Simulation summary

GaAs (F-43m) with Mg on 6.25% of the Ga sites (1.4×10²¹ cm⁻³), periodic array of neutral dopants, at the undoped r2SCAN lattice, no spin-orbit coupling
functional: HSE06 on r2SCAN geometries
remark: this method missed its lab check
calculated Eg(charged) − Eg(neutral) for the undoped host with as many holes in jellium: -0.024 eV
absorption-edge blueshift for the pristine host with as many holes and a uniform compensating background: 0.633 eV
m*_opt (undoped host + jellium, same hole concentration): 0.429 m_e
bare plasma energy of the undoped host with the same number of holes in jellium: 2.10 eV

3C-SiC:Ga (F-43m, [Ga] = 1.5×10²¹ cm⁻³, 3.12% of Si sites), regularly spaced neutral dopants, constrained to the pristine r2SCAN cell, no SO coupling
functional: TASK on r2SCAN geometries
remark: the same calculation in HSE06 missed its lab check
calculated Eg(charged) − Eg(neutral) for the undoped host with as many holes in jellium: 0.041 eV
m*_opt (undoped host + jellium, same hole concentration): 0.678 m_e
bare plasma energy of the undoped host with the same number of holes in jellium: 1.75 eV